Calculations on the reaction Al(CH3CH(CH2)CH3)(Me-amd)* → Al(CH3CH(CH2)CH3)* + Me-amd* on Al-terminated RuAl(100) (Me-amd: N,N'-dimethylacetamidinate) with RPBE//rev-vdW-DF2 yield a barrier height from the adsorbed reactant to the transition state of 0.51 eV.
Calculations on the potassium–tellurium neutral-atom pair in isolation (lowest-energy electronic solution found, vs. two non-interacting atoms) with scalar-relativistic PBE0 (remark: not checked against measurements) yield an interatomic potential at 0.6 Å of 1016.2 eV, an interatomic potential at 0.7 Å of 606.1 eV, an interatomic potential at 0.8 Å of 384.4 eV, an interatomic potential at 0.9 Å of 256.3 eV, an interatomic potential at 1 Å of 175.5 eV and an interatomic potential at 1.1 Å of 121.5 eV.
Calculations on Zn on Al's site in alpha-Al2O3 (R-3c) (in its lowest form at each charge) with HSEsol (remark: not checked against measurements) yield a relaxation volume of the defect with charge -1, electron chemical potential at the VBM of 5.4 Å^3, a relaxation volume for q = -1, E$_{F}$ at the CBM of -2.6 Å^3, a slope of defect formation energy vs. (001) biaxial tensile strain, charge state -1, Fermi level at VBM of -240 meV/% and a formation energy strain slope, uniaxial tension ∥ [100], q = -1, E$_{F}$ − E$_{VBM}$ = 0 of -84 meV/%.
With HSE06 on r2SCAN geometries, we obtain for a Ga atom (with a share of the trapped electrons; neighbours O at 1.83, 1.86 and 1.87 Å; nearest metal In at 2.75 Å; 1.43 Å from the defect) at an O vacancy holding one H (charge -1; as H on metal; the missing O was bonded to 1 In, 1 Ga and 1 Zn; nearest metals Ga at 1.4 Å, In at 1.7 Å, Zn at 2.2 Å, Zn at 3.3 Å and In at 3.5 Å) in amorphous InGaZnO4 (remark: such values missed their lab check; a learned potential made the glass; metals trap two of the electrons, and in HSE06 such forms are almost never as stable as charge +1) a ⁷¹Ga quadrupole coupling constant (C_Q) of -12.5 MHz and a quadrupolar asymmetry parameter η$_{Q}$ of 0.43.
With r2SCAN+rVV10, we obtain for (Ga, Gd)-codoped w-AlN with Ga on 8.33% and Gd on 8.33% of cation sites (relaxed lattice parameters and positions (zero stress), one Al$_{40}$Ga$_{4}$Gd$_{4}$N$_{48}$ SQS, no configurational averaging) an ε$_{⊥}$^S (static, E ⊥ c) of 8.79 and a static dielectric constant parallel to c at constant strain, ε$_{∥}$^S of 10.24.
With r2SCAN-D4//ωB97X-D3(BJ), we obtain for the gas-phase reaction MoOCl4 + B(OH)(OSiH3)2 → MoO(OB(OSiH3)2)Cl3 + HCl (second reactant: a molecular model of boron's hydroxyl; surface modeled: silica) (remark: not checked against measurements) a H(TS) − H(separated reactants) at 298 K on the singlet (S = 0) surface of 17.4 kJ mol⁻¹.
Calculations on an O atom (bonded to 2 In and 2 Zn; 3.42 Å from the defect) at interstitial H (charge +1; as a hydroxyl; nearest metals Zn at 2.2 Å, Zn at 2.4 Å, Zn at 2.5 Å, In at 2.6 Å and In at 2.7 Å) in amorphous In-Zn oxide (In:Zn = 1:1) with HSE06 on r2SCAN geometries (remark: such values missed their lab check; a learned potential made the glass; includes a lasting rearrangement of the glass) yield a ¹⁷O C_Q of -2.43 MHz.
Calculations on the gas-phase reaction [AlH2(OMe)]2 → 2 AlH2(OMe) with a collision-limit estimate on r2SCAN-D4//PBE0-D3(BJ) (remark: not checked against measurements) yield a log10 of the upper limit to the high-pressure-limit rate constant (s⁻¹) at 200 °C of -7.5, a log10 of the upper limit to the high-pressure-limit rate constant (s⁻¹) at 300 °C of -2.8 and a log10 of the upper limit to the high-pressure-limit rate constant (s⁻¹) at 400 °C of 0.5.
Calculations on one Cr atom on a substrate-free GaSe single layer with an isolated Se vacancy in the uppermost Se plane with HSE06+rVV10 on r2SCAN+rVV10 geometries (remark: not checked against measurements; the highest hop lies on one face, not in the crossing; leaving the opening costs more) yield a through-sheet diffusion barrier from the deepest site of 1.62 eV.
Calculations on the gas-phase dissociative electron attachment e⁻ + Mo(MeCp)(CO)2(NO) → Mo(CO)2(NO)⁻ + MeCp with PBE0-D3(BJ)//ωB97X-D3(BJ) (remark: not checked against measurements) yield a thermodynamic energy threshold E$_{thr}$ at 0 K of 3.24 eV.
Calculations on the reaction SiMe3(NMe2) → SiMe3* + NMe2* (dissociative adsorption) on bare α-quartz SiO2(0001), closed by siloxane bridges (1.44 nm² slab cell) with RPBE//r2SCAN+rVV10 (remark: not checked against measurements; may be largely strain) yield a reaction energy ΔE, separated reactants → product of 4.34 eV.
Calculations on aluminum and vanadium co-doped tetragonal-phase ZrO$_{2}$ (P42/nmc), at 9.38% and 9.38% of cation sites, respectively (relaxed lattice parameters and positions (zero stress), one Zr$_{26}$Al$_{3}$V$_{3}$O$_{64}$ SQS, no configurational averaging) with DFT-PBEsol (remark: the same calculation in r2SCAN+rVV10 missed its lab check; the polar phase is strongly distorted; the tetragonal cell is distorted, and is tetragonal only on average) yield a relative energy (polar Pca2_1 phase = 0) of -45.9 meV per formula unit.
Calculations on Hf-substituted perovskite CaTiO$_{3}$ (2 Hf on Ti sites per 8 formula units) (single stress-free SQS cell, P21, axes a$_{pc}$ ≤ b$_{pc}$ ≤ c$_{pc}$) with DFT (LDA) (remark: not checked against measurements) yield a lattice constant a of 3.811 Å, a cell length b of 3.812 Å, a lattice parameter c of 3.816 Å, a V/Z of 55.43 Å^3, a mean angle subtended at a shared anion by adjacent octahedral cations of 150.6 ° and a largest departure of a unit-cell angle from 90° of 1.5 °.
Calculations on gaseous WCl5(OH2)⁻ (triplet, anion of: aquapentachlorotungsten) with ωB97M-V//ωB97X-D3(BJ) (remark: the singlet is spin-contaminated, so the true gap is probably about twice this) yield a singlet–triplet splitting ΔE$_{ST}$ (singlet minus triplet, no ZPE) of 0.33 eV.
With scalar-relativistic r2SCAN, we obtain for the carbon–calcium neutral-atom pair in isolation (lowest-energy state found, ratio of the interatomic potential to the unscreened nuclear repulsion) (remark: not checked against measurements) a screening function χ at an internuclear separation of 0.1 Å of 0.518, a screening function χ at an internuclear separation of 0.125 Å of 0.455, a screening function χ at an internuclear separation of 0.15 Å of 0.404, a screening function χ at an internuclear separation of 0.2 Å of 0.322, a screening function χ at an internuclear separation of 0.25 Å of 0.255 and a screening function χ at an internuclear separation of 0.3 Å of 0.203.
With RPBE//rev-vdW-DF2, we obtain for CH$_{2}$CCHCCH(ads) → CHCCHCCH(ads) + H(ads) on Si-terminated PtSi(011) (axes b < a < c) a barrier height from the adsorbed reactant to the transition state of 1.74 eV and an E$_{a}$,app (from the gas-phase reactant) of -0.71 eV.
Calculations on a Zn atom (bonded to 4 O; 3.44 Å from the defect) at an O vacancy holding one H (charge -1; as H on metal; the missing O was bonded to 1 In, 1 Ga and 2 Zn; nearest metals Zn at 2.0 Å, In at 2.1 Å, Zn at 2.3 Å, Ga at 2.4 Å and Zn at 2.9 Å) in amorphous indium gallium zinc oxide with an atomic ratio of In:Ga:Zn = 5:1:6 with LAK on r2SCAN geometries (remark: such values missed their lab check; a learned potential made the glass; it may ionize in a larger cell; metals trap two of the electrons, and in HSE06 such forms are almost never as stable as charge +1; the sign means little, as η is near 1) yield a ⁶⁷Zn C_Q of 25.4 MHz.
With ωB97M-V//ωB97X-D3(BJ), we obtain for dissociative electron capture by gaseous As(CF$_{3}$)$_{2}$ to form the As(CF$_{3}$)⁻ anion and neutral CF$_{3}$ (remark: not checked against measurements) a thermodynamic energy threshold E$_{thr}$ at 0 K of 0.76 eV.
Calculations on the gas-phase ligand exchange Pt(MeCp)(CH3)3 + AlH3 → PtH(CH3)3 + AlH2(MeCp) with transition-state theory with Eckart tunneling on ωB97M-V//ωB97X-D3(BJ) (remark: not checked against measurements; the pair may be trapped as a complex) yield a common logarithm of the high-pressure limiting rate coefficient in cm³ molecule⁻¹ s⁻¹ at 100 °C of -19.3, a common logarithm of the high-pressure limiting rate coefficient in cm³ molecule⁻¹ s⁻¹ at 200 °C of -16.7, a common logarithm of the high-pressure limiting rate coefficient in cm³ molecule⁻¹ s⁻¹ at 300 °C of -15.6 and a common logarithm of the high-pressure limiting rate coefficient in cm³ molecule⁻¹ s⁻¹ at 400 °C of -15.2.
With DFT-HSE06, we obtain for Cl on C's site next to a vacancy of C in 4H-SiC (P63mc) (on the hexagonal site of C and the hexagonal site of C, net spin 1 μB at charge 0 and 0 μB at charge -1) a configuration-coordinate difference ΔQ between the q = 0 and q = -1 equilibrium geometries of 1.02 amu^½ Å and a largest single-atom relaxation between charge states 0 and -1 of 0.14 Å.
With DFT-r2SCAN, we obtain for F at the Σ5 (310)[001] symmetric tilt grain boundary in fcc Ir (one solute atom per 0.94 nm²) (remark: not checked against measurements; a lower, rearranged form isn't counted) a ΔE$_{seg}$,FS from substitutional bulk Ir, minimum-energy site on either fracture surface, negative if bound of -5.14 eV.
Calculations on an F atom (bonded to Si of the surface; the higher in binding energy of 2 such) of reacted F2 (split into 2 × F (on Si)) on a-Si$_{3}$N$_{4}$ with 4.3 NH$_{2}$/nm² and 4.3 NH/nm² (adsorbate coverage of 0.86 per nm²) with PBEsol ΔSCF on r2SCAN+rVV10 geometries (remark: its lab check passed, but had no case like this; one small patch, and a learned potential made the glass; the surface is metastable, as it has a lower form; other products may be lower) yield a binding energy E$_{b}$ of the fluorine 1s level with respect to the vacuum level of the surface without adsorbates (calibrated to one measured line) of 689.97 eV.
With rev-vdW-DF2, we obtain for the reaction NH3* → NH2* + H* on Mo(110) precovered with 1.1 C6H6 per nm² (1.75 nm² cell) (remark: this method missed its lab check on clean surfaces' barriers) a barrier height from the adsorbed reactant to the transition state of 0.77 eV and an E$_{a}$,rev (from separately adsorbed products) of 1.65 eV.
With r2SCAN+rVV10 on rescaled rev-vdW-DF2 geometries, we obtain for a single ruthenium atom substituted into the platinum lattice 4.6 Å beneath the (111) face (remark: the same calculation in rev-vdW-DF2 missed its lab check on pure metals) a Ru-for-Pt substitution energy vs. solid ruthenium and platinum of 0.00 eV.
With LAK, we obtain for TiNiGe (Pnma) (r2SCAN structure, axes b < a < c) a ballistic conductance per unit area across the (111) plane of 0.0699 ×10¹⁵ S/m².
With HSE06 on r2SCAN+rVV10 geometries, we obtain for (Sr, Zr)-codoped w-GaN with Sr on 8.33% and Zr on 8.33% of cation sites (cell relaxed to zero stress, single Ga$_{40}$Sr$_{4}$Zr$_{4}$N$_{48}$ SQS, all units switched together via the layered hexagonal phase) a theoretical VBM–CBM gap (at the transition state) of 2.2 eV.
Calculations on the sodium–sulfur neutral-atom pair in isolation (lowest-energy electronic solution found, head-on encounter, energy as E$_{CM}$) with scalar-relativistic MP2 (remark: not checked against measurements) yield a minimum internuclear distance at a collision energy of 1 eV of 1.748 Å, a minimum internuclear distance at a collision energy of 3 eV of 1.628 Å, a minimum internuclear distance at a collision energy of 10 eV of 1.388 Å, a minimum internuclear distance at a collision energy of 30 eV of 1.085 Å, a minimum internuclear distance at a collision energy of 100 eV of 0.798 Å and a minimum internuclear distance at a collision energy of 300 eV of 0.590 Å.
With HSE06-D3(BJ)//r2SCAN+rVV10 with a CCSD(T) cluster correction, we obtain for the reaction BH3(g) → BH2* + H* (dissociative adsorption) at two bonded surface atoms (bare Ge and bare Ge) on otherwise H-covered Si(110) (1.25 nm² cell) (remark: not checked against measurements) an adsorption energy before reaction (negative if bound) of -1.15 eV and a reaction energy ΔE, separated reactants → product of -1.52 eV.
With BEEF-vdW on rev-vdW-DF2 geometries, we obtain for an ordered monolayer of the carboxylic acid C9H18O2 (R-COOH → RCOO* + ½ H2, R = octyl) on clean Co(0001) (molecules packed at 5.44 per nm², 2 to a cell) (remark: not checked against measurements; uncertain by about 0.2 μB) a spin moment change Δm$_{s}$ of the FM slab on coating of 0.0 μB per molecule.
Calculations on Cl trapped at a vacancy of N in ditantalum nitride (P$\bar{3}$1m, no. 162) (energetically preferred N site, 6 Ta in the coordination shell of Cl) with DFT-r2SCAN yield a partial charge on chlorine from Bader analysis of -1.28 e and a chlorine atomic volume V from Bader partitioning of 14.2 Å^3.
With ωB97M-V/SMD//B3LYP-D4 with no outer waters, we obtain for the complexation reaction [Si(C$_{3}$H$_{3}$O$_{4}$)(OH)$_{3}$] + C$_{3}$H$_{4}$O$_{4}$ → [Si(C$_{3}$H$_{2}$O$_{4}$)(C$_{3}$H$_{3}$O$_{4}$)(OH)(H$_{2}$O)$_{2}$] in water (ligand, in any protonation state: malonate) (remark: not checked against measurements, and ωB97M-V/SMD's mean absolute error on binding constants is 8.1 log units) a logarithmic equilibrium constant log K at 25 °C of -10.0 and a standard reaction free energy ΔG° at 25 °C of 57.0 kJ mol⁻¹.
Calculations on thermal ALD of Al3Ti on Al-terminated Al3Ti(110) from Ti(N(CH3)2)2Cl2, then Al(CH3)2Cl, then H2 (doses: 10 Pa for 2 s then 100 Pa for 10 s then 100 Pa for 10 s, with 5 s purges) with a mean-field microkinetic model on optB88-vdW//rev-vdW-DF2 (worse than guessing on published processes) (remark: this model missed its lab check; growth from the precursor alone may be false; the model has no sink for the precursor's carbon, so any that stays limits growth; saturation is unsure, as dense layers rebuild the surface; no growth of Al3Ti, with solid TiC favoured; that may be false, as this functional puts deposition too far uphill) yield a net Al GPC at 100 °C of 0.00 atoms/nm², a net Ti GPC at 100 °C of 0.00 atoms/nm², a net Al GPC at 300 °C of 0.00 atoms/nm² and a net Ti GPC at 300 °C of 0.00 atoms/nm².